We ran r²SCAN+rVV10 on Rh2STe3Y6 in C2/m and found that its unscreened Drude plasma frequency ħω_p is 2.39 eV, its lowest of the three principal unscreened plasma energies is 2.19 eV, its lowest plasmon excitation energy is 14.98 eV, its αs (opaque sample) is 60 %, its visible light transmittance of a 10 nm film is 42 % and its width of the energy range where the principal components of Re ε differ in sign is 0.00 eV.

We ran HSE on F9K3SnZn2 in P-3m1 and found that its computed smallest direct gap is 4.73 eV, its computed electronic band gap Eg with SOC included is 4.47 eV and its computed smallest same-k valence-to-conduction gap with SOC is 4.70 eV.

When AgAu2Ca6 in Immm is calculated with r²SCAN, the Ca 3d contribution to N(EF) in states per eV per Ca atom is 0.58, the Ag 4d contribution to N(EF) in states per eV per Ag atom is 0.024 and the Au 5d contribution to N(EF) in states per eV per Au atom is 0.037.

We ran r²SCAN+rVV10 on Cs2Pb2S2Te in C2/m and found that its mean Bader charge on cesium atoms is 0.78 e, its mean Bader charge on lead atoms is 0.84 e, its mean Bader charge on tellurium atoms is -1.07 e and its mean Bader charge on sulfur atoms is -1.09 e.

When Bi4La2Ni in P-4m2 is calculated with r²SCAN+rVV10, the computed E_gap is 0.0 eV.

We ran r²SCAN on Ta2Nb2Mn in I4/mmm and found that its real permittivity ε′ at 633 nm is -3.1 and its ε″(633 nm) is 29.

When Cs3Cu2P2Rb in Pm is calculated with r²SCAN+rVV10 shifted to the HSE06 gap, the RI (long-wavelength limit) is 2.49, the high-frequency dielectric constant ε∞ is 6.20, the real refractive index (589 nm) is 2.96, the double refraction at long wavelengths is 0.269, the refractive-index anisotropy at 589 nm is 0.772 and the energy at which direct absorption first reaches 1 per micrometre is 1.77 eV.

We ran r²SCAN+rVV10 on α-P4S4 in C2/c and found that its Pugh's ratio B/G is 1.68, its vl is 3.18 km s⁻¹, its transverse speed of sound is 1.83 km s⁻¹, its average acoustic velocity is 2.03 km s⁻¹, its Debye temperature TD is 212 K and its theoretical minimum κL is 0.47 W/mK.